DFT results

1. Hf2NbGa2 in P4/mbm: r²SCAN resistivity–mean free path product along the worst axis 17.8 ×10⁻¹⁶ Ω m²
2. orthorhombic Nb2ZrP in Cmcm, #63: r²SCAN real relative permittivity (n² − k²) at 633 nm 3.5, imaginary part of the dielectric function at 633 nm 23
3. trigonal In3Au4Y2 in P-3m1, #164: r²SCAN bare intraband plasma frequency ħω_p 4.68 eV, ħω of the lowest plasmon 11.76 eV, plasmonic quality factor −ε_1/ε_2 at 633 nm 1.0, percentage of solar radiation absorbed by an opaque slab 27 %, T_lum (film thickness 10 nm) 26 %, bandwidth of hyperbolic dispersion 0.00 eV
4. trigonal SrZrP2O8 in P-3m1, #164: HSE06 computed band-gap energy 5.42 eV
5. tetragonal ZnAg4Mg5 in P4/mmm, #123: r²SCAN absorption cross section per particle volume (C_abs/V) for a small sphere immersed in water, 400 to 700 nm 9.3 μm²/μm³, absorption cross section per particle volume (C_abs/V) for a small sphere immersed in water, 700 to 1350 nm 2.7 μm²/μm³
6. monoclinic Ga4Pd7Ca3 in C2/m, #12: r²SCAN absorption cross section per particle volume (C_abs/V) for a small sphere immersed in water, 400 to 700 nm 22 μm²/μm³, absorption cross section per particle volume (C_abs/V) for a small sphere immersed in water, 700 to 1350 nm 5.0 μm²/μm³
7. monoclinic La4TeSeS2 in P2/m, #10: HSE06 computed band-gap energy 0.00 eV
8. GeVI4 in C2/m: r2SCAN+U+rVV10 convex hull distance ΔE_hull 7 meV atom⁻¹, calculated density 5.11 g cm⁻³, formation energy E_f calculated with spin–orbit coupling (SOC) -0.517 eV per atom
9. tetragonal CrFeTeO6 in P42nm, #102: HSE06 highest Fe on-site moment magnitude within atom-centered spheres 4.06 μB, highest Cr on-site moment magnitude within atom-centered spheres 2.44 μB
10. orthorhombic Zn5Au6Mg in Immm, #71: r²SCAN imaginary part of the interband dielectric function at 3 eV 6.2, imaginary part of the interband dielectric function at 5 eV 3.5
11. Ti3Pd in Pm-3n: r²SCAN mean Bader basin volume V_Bader of Ti 13.0 Å³, mean Bader basin volume V_Bader of Pd 25.5 Å³
12. rhombohedral AlIrCa2 in R3m, #160: r2SCAN+rVV10 color coordinate L* 72, a* coordinate in CIELAB color space -5, b* -10, chroma (C*_ab) 11
13. rhombohedral Pt3Sr2Ge in R-3m, #166: r²SCAN bare intraband plasma frequency ħω_p 5.29 eV, lowest principal unscreened plasma frequency 4.30 eV, ħω of the lowest plasmon 12.67 eV, plasmonic quality factor −ε_1/ε_2 at 633 nm 0.61, percentage of solar radiation absorbed by an opaque slab 34 %, T_lum (film thickness 10 nm) 35 %
14. monoclinic NpBa2LiO6 in C2/m, #12: r²SCAN Ba quadrupolar coupling constant C_Q (absolute value) 5.50 MHz, Ba NQR frequency ν_NQR (highest line) 2.99 MHz, principal component of the electric field gradient at the neptunium site -1.53 ×10²¹ V/m², η_Q(Np) 0.81
15. monoclinic Li4GeRuO6 in C2, #5: r²SCAN O 2p PDOS per atom integrated over occupied states 5.1, band center ε_2p − E_VBM of occupied O states -4.36 eV
16. tetragonal ZnRu4Hf3 in P4/mmm, #123: r²SCAN shortest Ru–Zn bond length 2.67 Å, shortest Hf–Ru bond length 2.73 Å
17. Ti2Pd3Cu2 in C2/m: r²SCAN imaginary part of the interband dielectric function at 3 eV 23, imaginary part of the interband dielectric function at 5 eV 7.7
18. monoclinic Cd2Ba3As4 in C2/m, #12: r2SCAN+rVV10 plasma energy 0.84 eV, √⟨v_F²⟩ 2.94 ×10⁵ m/s, electrical resistivity times electron MFP 223 ×10⁻¹⁶ Ω m², smallest principal plasma frequency 0.23 eV, max. plasma freq. 1.12 eV, ρ_0λ along the best axis 133 ×10⁻¹⁶ Ω m²
19. trigonal Ta2MgSr3O9 in P-3m1, #164: GW (G₀W₀@r2SCAN) computed min. direct gap 5.84 eV, VBM quasiparticle weight Z 0.77, Z_CBM 0.82, bandgap calculated with spin–orbit coupling (SOC) 5.51 eV, computed minimum direct band gap with spin-orbit coupling 5.76 eV
20. SrLa4Te6 in Cmcm: r2SCAN+rVV10 La 5d PDOS per atom integrated over occupied states 2.0, La 4f PDOS per atom integrated over occupied states 0.2, La 4f-band center vs. E_F (occupied states) -2.33 eV, Te 5s PDOS per atom integrated over occupied states 1.7, Te 5s-band center vs. E_F (occupied states) -11.60 eV, Te 5p PDOS per atom integrated over occupied states 4.6
21. Cs2RhCl4F2 in C2/m: r2SCAN+rVV10 hole effective mass along b 4.3 mₑ, effective mass of holes in the c direction 8.6 mₑ, hole effective mass along a* 44 mₑ
22. tetragonal Ti2Y2Ge2C in I4/mmm, #139: r²SCAN ⟨ε_2^inter⟩ (800–2500 nm) 21
23. La2Ir3PdGe4 in P-4m2: r²SCAN bandwidth of hyperbolic dispersion 0.00 eV, ⟨ε_2^inter⟩ (800–2500 nm) 40
24. hexagonal PtIrLa in P-6m2, #187: r²SCAN ⟨ε_2^inter⟩ (800–2500 nm) 21
25. Mg5AuIn4 in P4/mmm: r²SCAN bandwidth of hyperbolic dispersion 0.00 eV, ⟨ε_2^inter⟩ (800–2500 nm) 34
26. rhombohedral Cd2BiAcO6 in R3, #146: r²SCAN ΔE(VB1–VB2) 0.00 eV
27. cubic TaNpK2O6 in Fm-3m, #225: r2SCAN+U total magnetic moment per atom 0.00 Bohr magnetons per atom
28. tetragonal ZnNiZr4 in I422, #97: r²SCAN bandwidth of hyperbolic dispersion 0.00 eV, ⟨ε_2^inter⟩ (800–2500 nm) 56
29. orthorhombic Zn2Cu3Ni3 in Pmmm, #47: r²SCAN imaginary part of the interband dielectric function at 0.5 eV 43, imaginary part of the interband dielectric function at 0.75 eV 43, imaginary part of the interband dielectric function at 1 eV 42, imaginary part of the interband dielectric function at 1.25 eV 31, imaginary part of the interband dielectric function at 1.5 eV 27, imaginary part of the interband dielectric function at 2 eV 17
30. tetragonal AuPt3La2Sb4 in P-4m2, #115: r²SCAN resistivity–mean free path product along the worst axis 49.3 ×10⁻¹⁶ Ω m²
31. monoclinic MnTe2S6 in C2/m, #12: r2SCAN+rVV10 volume per atom 22.9 Å^3/atom
32. monoclinic IrLa3Si3 in C2/m, #12: r²SCAN DOS at the Fermi level 0.60 per eV per atom